Calculated properties

- magnesia (space group Fm-3m), N–B defect pair (N_O–B_Mg), charge -1, spin 1/2, about Cs symmetry, nucleus: Mg with 5 O at 2.02 to 2.15 Å, 1 N at 2.09 Å and 1 B at 2.38 Å, 2.38 Å from the atom with the most spin: PBEsol on HSE06 geometries (remark: this charge is never the stable one; the isotropic part lacks core polarization) A_iso(²⁵Mg) -8.97 MHz, b(²⁵Mg) = (A∥ − a)/2 -0.14 MHz